DFT results

Calculations on wolframite-type ScTaO4 (P2/c) (-2.4% uniaxial strain along [010]) with HSE06 hybrid DFT yield a longest distance from Ta to its first shell of neighbours of 2.117 Å.
Calculations on monoclinic Sn2Ta2O7 (C2/m) ((001) in-plane biaxial strain of +1%) with r2SCAN meta-GGA yield a longest distance from Ta to its first shell of neighbours of 1.956 Å and a strain normal to the (001) plane of -1.044 %.
With r2SCAN meta-GGA, we obtain for Y3TaO7 (Cmcm) (-3% biaxial strain in the (010) plane) a longest distance from Ta to its first shell of neighbours of 1.966 Å and a strain normal to the (010) plane of 2.142 %.
With r2SCAN meta-GGA, we obtain for orthorhombic LaLu2TaO7 (Cmcm) ((001) in-plane biaxial strain of -0.75%) a longest distance from Ta to its first shell of neighbours of 2.012 Å and a strain normal to the (001) plane of 0.517 %.
Calculations on TaRhCoPt (Pmmm) (-0.5% uniaxial strain along [001]) with DFT (PBEsol) yield a longest distance from Ta to its first shell of neighbours of 2.713 Å and a mean transverse strain of 0.165 %.
Calculations on orthorhombic Ta2Se5 (Pmmn) ((001) in-plane biaxial strain of -3%) with HSE06+D3 yield a longest distance from Ta to its first shell of neighbours of 2.610 Å and a strain normal to the (001) plane of 2.467 %.
Calculations on monoclinic TaNiPt (C2/m) (at 3 gigapascals) with r2SCAN meta-GGA yield a longest distance from Ta to its first shell of neighbours of 2.813 Å and a change in volume of -1.209 %.
Calculations on monoclinic Hf3TaS2Te5Se (Pm) ((010) in-plane biaxial strain of -1.5%) with r²SCAN+D3(BJ) yield a longest distance from Ta to its first shell of neighbours of 2.823 Å and a strain normal to the (010) plane of 0.494 %.
With r2SCAN meta-GGA, we obtain for orthorhombic TaTiRu2 (Pmma) ((010) in-plane biaxial strain of +1.5%) a longest distance from Ta to its first shell of neighbours of 3.261 Å and a strain normal to the (010) plane of -1.168 %.
Calculations on orthorhombic Ta3Ti3WIr5 (Cmm2) (at 2.5 gigapascals) with r2SCAN meta-GGA yield a longest distance from Ta to its first shell of neighbours of 3.509 Å and a change in volume of -0.936 %.
With r2SCAN meta-GGA, we obtain for orthorhombic Ta3Ru4Cu (Pmmm) (uniaxial strain ε = -1% along [001]) a longest distance from Ta to its first shell of neighbours of 3.250 Å and a mean transverse strain of 0.329 %.
With r²SCAN+D3(BJ), we obtain for HfTaSnSe6 (Cm) (at 4.5 GPa) a longest distance from Ta to its first shell of neighbours of 2.591 Å and a change in volume of -9.607 %.
With r²SCAN+rVV10, we obtain for monoclinic HfTaTeSSe2 (Pm) ((001) in-plane biaxial strain of -1.2%) a longest distance from Ta to its first shell of neighbours of 2.788 Å and a strain normal to the (001) plane of 0.576 %.
With r2SCAN meta-GGA, we obtain for monoclinic Ti2Ta2Nb2C3 (C2/m) ((001) in-plane biaxial strain of +0.75%) a longest distance from Ta to its first shell of neighbours of 2.189 Å and a strain normal to the (001) plane of -0.574 %.
With DFT (PBEsol), we obtain for In2TaNbO8 (P2) (+1.2% biaxial strain in the (010) plane) a longest distance from Ta to its first shell of neighbours of 2.119 Å and a strain normal to the (010) plane of -1.230 %.
With r2SCAN meta-GGA, we obtain for TaNbRu2Cu4 (Pmm2) (-2% uniaxial strain along [001]) a longest distance from Ta to its first shell of neighbours of 2.699 Å and a mean transverse strain of 0.782 %.
With r2SCAN meta-GGA, we obtain for Ta3Mo5 (Imm2) (at 8 GPa) a longest distance from Ta to its first shell of neighbours of 3.203 Å and a change in volume of -2.982 %.
Calculations on Ti2TaAl3 (Cmmm) (-3.6% uniaxial strain along [100]) with r2SCAN meta-GGA yield a longest distance from Ta to its first shell of neighbours of 2.895 Å and a mean transverse strain of 1.442 %.
Calculations on Li3TaO4 (Pmn21) with HSE06 hybrid DFT yield a longest distance from Ta to its first shell of neighbours of 1.855 Å.
Calculations on β-TaNO (at 5 gigapascals) with HSE06 hybrid DFT yield a longest distance from Ta to its first shell of neighbours of 2.141 Å and a change in volume of -1.599 %.
Calculations on orthorhombic Ti3TaCo4Al4 (Pmm2) ((001) in-plane biaxial strain of -0.5%) with r2SCAN meta-GGA yield a longest distance from Ta to its first shell of neighbours of 2.834 Å and a strain normal to the (001) plane of 0.569 %.
With HSE06 hybrid DFT, we obtain for monoclinic BaTa2S6 (C2/m) ((100) in-plane biaxial strain of +2%) a longest distance from Ta to its first shell of neighbours of 2.670 Å and a strain normal to the (100) plane of -1.393 %.
With r2SCAN meta-GGA, we obtain for monoclinic TaV2Rh3Ni6 (C2/m) ((100) in-plane biaxial strain of +1.5%) a longest distance from Ta to its first shell of neighbours of 2.647 Å and a strain normal to the (100) plane of -1.081 %.
With r2SCAN meta-GGA, we obtain for orthorhombic TiTaRe3 (Fmm2) a longest distance from Ta to its first shell of neighbours of 2.748 Å.
With HSE06 hybrid DFT, we obtain for monoclinic LuTaSe4 (P2/c) (at 1 gigapascals) a longest distance from Ta to its first shell of neighbours of 2.649 Å and a change in volume of -1.411 %.
With r2SCAN meta-GGA, we obtain for orthorhombic Ta3Pd (Cmmm) a longest distance from Ta to its first shell of neighbours of 3.474 Å.
With DFT (PBEsol), we obtain for monoclinic Cr3Hf2Ta3C8 (P2/m) (uniaxial strain ε = +3% along [001]) a longest distance from Ta to its first shell of neighbours of 2.226 Å and a mean transverse strain of -0.715 %.
Calculations on monoclinic Ti2TaNbCo4Al4 (Cm) ((001) in-plane biaxial strain of +3%) with r2SCAN meta-GGA yield a longest distance from Ta to its first shell of neighbours of 3.019 Å and a strain normal to the (001) plane of -2.893 %.
Calculations on M-type LuTaO4 (C2/c) ((100) in-plane biaxial strain of -1%) with HSE06 hybrid DFT yield a longest distance from Ta to its first shell of neighbours of 1.944 Å and a strain normal to the (100) plane of 0.660 %.
Calculations on Ta2SnO6 (C2/c) (-1% uniaxial strain along [010]) with HSE06 hybrid DFT yield a longest distance from Ta to its first shell of neighbours of 2.144 Å and a mean transverse strain of 0.343 %.
With r2SCAN meta-GGA, we obtain for orthorhombic Ta2Ni5Pd5 (Pmmm) a longest distance from Ta to its first shell of neighbours of 2.707 Å.
With r2SCAN meta-GGA, we obtain for orthorhombic TiTa3B4 (Pmm2) (uniaxial strain ε = +1.2% along [001]) a longest distance from Ta to its first shell of neighbours of 2.634 Å and a mean transverse strain of -0.234 %.